Crystal	Space group	System	Method	Result
LiAlI4	#82	-1% biaxial strain parallel to (100)	DFT (PBEsol)	energy relative to the unstrained cell 0.318 meV/atom; mean in-plane stress, positive in tension -0.132 GPa
NbNi2	#71	-	AM05	density of states within about 0.2 eV of the Fermi level 0.722 states/eV per atom; mean Fermi velocity 3.933 10⁵ m/s
PtRhCu2	#225	-	PBEsol+SOC	net moment 0.11 μB/atom
CaCrOS	Cmc21	-	AM05	net moment 0.00 μB/atom